* tetragonal Sr2CaBN3 (P4/mmm), (110) surface, 5.2 Å slab: hybrid DFT (HSE06) nearest-neighbor distance averaged over all atoms 1.910 angstrom, z_max − z_min of the slab's atomic positions 2.739 angstrom, minimum atomic pair distance r_min 1.353 angstrom
* orthorhombic AuAsTe (Pca21), 2D sheet, 1L: HSE06+D3 nearest-neighbor distance averaged over all atoms 2.532 angstrom, vertical distance between the top and bottom atoms 5.535 angstrom, a 5.993 angstrom, cell parameter along the b axis 6.164 angstrom
* orthorhombic Pd2PtSn2 (Cmc21), (100) surface, 4.3 Å slab: DFT (r2SCAN) nearest-neighbor distance averaged over all atoms 2.719 angstrom, z_max − z_min of the slab's atomic positions 3.731 angstrom, minimum atomic pair distance r_min 2.697 angstrom
* HfTa2Te6 (C2/m), sheet, 1 layer: r²SCAN+D3(BJ) nearest-neighbor distance averaged over all atoms 2.802 angstrom, vertical distance between the top and bottom atoms 3.728 angstrom, a 3.768 angstrom, cell parameter along the b axis 19.70 angstrom
* orthorhombic KNa2P (Pmmn), (010) surface, 6.4 Å slab: hybrid DFT (HSE06) nearest-neighbor distance averaged over all atoms 2.956 angstrom, z_max − z_min of the slab's atomic positions 5.699 angstrom, minimum atomic pair distance r_min 2.828 angstrom
* tetragonal YCuBC (P4/nmm), (100) surface, 8.9 Å slab: DFT (r2SCAN) nearest-neighbor distance averaged over all atoms 1.870 angstrom, z_max − z_min of the slab's atomic positions 7.127 angstrom, minimum atomic pair distance r_min 1.408 angstrom
* orthorhombic Y2Au (Pnma), (001) surface, 13.3 Å slab: DFT (r2SCAN) nearest-neighbor distance averaged over all atoms 2.871 angstrom, z_max − z_min of the slab's atomic positions 11.94 angstrom, minimum atomic pair distance r_min 2.796 angstrom
* RhIn2 (Fm-3m), (111) surface, 14.5 Å film: DFT (r2SCAN) nearest-neighbor distance averaged over all atoms 2.715 angstrom, z_max − z_min of the slab's atomic positions 12.48 angstrom, minimum atomic pair distance r_min 2.705 angstrom
* tetragonal FeIn2S4 (I-42m), (101) surface, 9.9 Å slab: DFT (PBEsol) nearest-neighbor distance averaged over all atoms 2.290 angstrom, z_max − z_min of the slab's atomic positions 8.739 angstrom, minimum atomic pair distance r_min 2.195 angstrom
* HfPt3Pd4 (Immm), (010) surface, 6.0 Å film: DFT (r2SCAN) nearest-neighbor distance averaged over all atoms 2.722 angstrom, z_max − z_min of the slab's atomic positions 4.012 angstrom, minimum atomic pair distance r_min 2.697 angstrom
* tetragonal PrFe2Si2 (I4/mmm), (101) surface, 7.3 Å slab: DFT (PBEsol) nearest-neighbor distance averaged over all atoms 2.301 angstrom, z_max − z_min of the slab's atomic positions 6.464 angstrom, minimum atomic pair distance r_min 2.205 angstrom
* In3Ga3SeTe5 (Cm), sheet, 2 layers: HSE06+D3 nearest-neighbor distance averaged over all atoms 2.627 angstrom, vertical distance between the top and bottom atoms 13.36 angstrom, mean interlayer distance 7.738 angstrom
* tetragonal Zr3Fe2Cu (P4/mmm), (110) surface, 6.6 Å slab: DFT (r2SCAN) nearest-neighbor distance averaged over all atoms 2.635 angstrom, z_max − z_min of the slab's atomic positions 4.631 angstrom, minimum atomic pair distance r_min 2.504 angstrom
* tetragonal MgHfIr2 (P4/mmm), (110) surface, 4.5 Å slab: DFT (r2SCAN) nearest-neighbor distance averaged over all atoms 2.649 angstrom, z_max − z_min of the slab's atomic positions 2.483 angstrom, minimum atomic pair distance r_min 2.624 angstrom
* Y3Au2Zn, slab cut parallel to the (110) plane, around 13 angstroms thick, outermost gold swapped out for silver: DFT (PBEsol) nearest-neighbor distance averaged over all atoms 2.983 angstrom, vertical distance between the top and bottom atoms 10.08 angstrom, substituent–host NN distance in the slab 2.978 angstrom
* Mg2TiAu3 (P4/mmm), (101) surface, 6.0 Å film: DFT (r2SCAN) nearest-neighbor distance averaged over all atoms 2.737 angstrom, z_max − z_min of the slab's atomic positions 5.381 angstrom, minimum atomic pair distance r_min 2.702 angstrom